Crystal  Symmetry  Case  Method  Result
calcium digermanide (CaGe2)  No. 139  -  PBE+D3  average DOS within approximately ±0.2 eV of the Fermi level 0.413 states/eV per atom; ⟨v_F⟩ 9.031 10⁵ m/s
CSi9  Cm  -3.6% uniaxial strain along [001]  PW91  average DOS within approximately ±0.2 eV of the Fermi level 0.041 states/eV per atom
ZrTaNb2N4  No. 10  at 2.5 GPa  DFT-PBE  average DOS within approximately ±0.2 eV of the Fermi level 0.414 states/eV per atom
MnFePd6  No. 123  -  WC  average DOS within approximately ±0.2 eV of the Fermi level 0.733 states/eV per atom; spin polarization near E_F -8.62 %; highest spin magnetic moment among all atomic sites 3.739 μB